Calculated properties

Calculations on a random solid solution of Ti1.167V3.833Se4 [I4/m] with r2SCAN yield a formation energy from the elements of -0.93 eV per atom.
With r²SCAN with HSE06 band edges, we obtain for Al on Mg's site in Mg2CdZnO4 [I-42m] (in the growth that favours it most) (remark: further charges may be stable) a defect formation energy ΔHD,q (q = +1, EF = EV) of -2.51 eV and a defect formation energy ΔHD,q (q = 0, EF = EV) of 0.41 eV.
Calculations on a (110) slab of orthorhombic silver palladium rhodium oxide (AgPdRhO4) [Imma] (Ag-terminated, with 2 O beneath, from the bulk band edges) with r2SCAN yield an electron affinity of 4.42 eV.
Calculations on vacancy-mediated boron self-diffusion in AlB2-type MgB2 (path: the easiest) with r²SCAN on a learned potential's paths yield an activation energy for migration of 2.04 eV.